First-principles data

DD-RSH-CAM run on cubic GaSb, hydrogen at the antimony position (HSb) finished: shortest H–Ga bond length, q = +2 = 1.62 Å, H off-site displacement, q = +2 = 0.87 Å, shortest H–Ga bond length, q = 0 = 1.61 Å, H off-site displacement, q = 0 = 0.99 Å, shortest H–Ga bond length, q = -2 = 1.66 Å, H off-site displacement, q = -2 = 1.19 Å